First-principles data

| Crystal | Symmetry | Case | Functional | Result |
|---|---|---|---|---|
| Gd6WO12 | R-3 | - | DFT-r2SCAN | total magnetic moment per atom 0.00 μB per atom |
| Ag2Sn | P-3m1 | (10-10) surface | r2SCAN+rVV10 | electron work function 4.35 eV |
| RbNi2CoO6 | C2/m | temperature: 300 | r2SCAN+U | largest principal value of the r2SCAN+U BTE lattice thermal conductivity tensor at 300 K 67.87 W m⁻¹ K⁻¹; r2SCAN+U BTE mean phonon thermal conductivity at 300 K neglecting phonon-isotope scattering 47.15 W m⁻¹ K⁻¹; relative weight of four-phonon processes in the scattering of heat-conducting phonons at 300 K (r2SCAN+U Boltzmann transport) 7.2 %; mean free path at which the normalized cumulative κph reaches 0.5 at 300 K in r²SCAN+U BTE calculations 49.9 nm; κL along a at 300 K (BTE, r2SCAN+U) 67.87 W m⁻¹ K⁻¹; lattice thermal conductivity along the b axis at 300 K (BTE, r2SCAN+U) 59.37 W m⁻¹ K⁻¹ |
| Gd2Ni2O7 | Fd-3m | - | DFT-r2SCAN | rigidity modulus 107 GPa; Young's modulus E 272 GPa |